## 4H-SiC, boron interstitial, 4H polytype, +1 charge state, defect concentration 1×10²⁰ cm⁻³, free-carrier scattering neglected, directionally averaged
HSE06 (partly with r2SCAN force constants) + T-matrix and Boltzmann transport results
remark: the same calculation in r2SCAN missed its lab check on dopants that give free carriers; the defect's scattering is probably a little low; from a small supercell, whose images affect the defect strongly
k_L (T = 300 K, boundary scattering length 20 nm): 25.8 W/(m·K)
k_L (T = 300 K, boundary scattering length 100 nm): 58.7 W/(m·K)
k_L (T = 300 K, boundary scattering length 1000 nm): 129 W/(m·K)